Simulation summary

We ran PET-OMAD-S (machine-learned potential) on TiPtGe (space group P63/mmc) and found that its bulk modulus is 174 GPa.
We ran DFT-r2SCAN on Nb2MoAu2 (space group I4/mmm) and found that its resistivity from phonons at 300 K (in the basal plane) is 40.98 μΩ cm, its resistivity from phonons at 300 K (along c) is 26.60 μΩ cm, its electron-phonon coupling constant λ is 0.465 and its electrons' mean free path at 300 K is 5.896 nm.
We ran WC on Au2AgZn (space group P4/mmm) and found that its density of states within about 0.2 eV of the Fermi level is 0.280 states/eV per atom and its mean Fermi velocity is 10.71 10⁵ m/s.
We ran PBEsol+DMFT on Hf2Nb2In (space group I4/mmm) and found that its largest lasting moment of a d shell in the paramagnet is 0.093 μB, its largest instantaneous moment of a d shell is 1.728 μB and its mass enhancement of the quasiparticles is 1.050.
We ran WC on CuAu2Zn (space group P4/mmm) (remark: doubtful: it relaxed to a cell whose proportions differ from the given one's by over 8%) and found that its formation energy is -0.18 eV per atom.
When Ag3PSe4 (space group P-43m) is calculated with DFT-r2SCAN, the density of states within about 0.2 eV of the Fermi level is 0.121 states/eV per atom.
We ran WC on Y5Ta2O12 (space group C2/m) (remark: doubtful: a missing or small moment may come from starting with too little spin, or none) and found that its density of states within about 0.4 eV of the Fermi level is 0.069 states/eV per atom.
When Zr3SeS5 (space group R3) is calculated with DFT-r2SCAN (remark: doubtful: it includes the strain energy of another functional's geometry), the formation energy is -1.78 eV per atom.
When YHf2N3 (space group P-3m1) is calculated with HISS, the calculated band gap is 0.00 eV.
When LiCdAs (space group R-3m) is calculated with rVV10, the lowest optical phonon at the zone centre (negative if imaginary) is 33.03 cm⁻¹.
When ordered Cd0.25Hg0.75Te (space group I-42m) (at 3 GPa) is calculated with DFT (LDA) (remark: without LO-TO splitting), the highest zone-center phonon frequency is 176 cm⁻¹.
We ran DFT-r2SCAN on MnZnSi (space group P4/nmm) (remark: not the ground state) and found that its lowest optical phonon at the zone centre (negative if imaginary) is 106.7 cm⁻¹.
We ran TPSSh on RbScO2 (space group P63/mmc) and found that its calculated band gap is 4.56 eV.
We ran MS0 on Al5P3Sb2 (space group R3m) and found that its mean electron effective mass is 0.35 electron masses.
We ran MS0 on IrRuGe4 (space group P4/mmm) and found that its volume is 16.8 Å³ per atom.
When Cs2NaZnF6 (space group Fm-3m) (at 4 GPa) is calculated with MS2 (remark: doubtful: the average over energy may be far from the value at the Fermi level itself, and can even change the other way), the density of states within about 0.2 eV of the Fermi level is 0.872 states/eV per atom.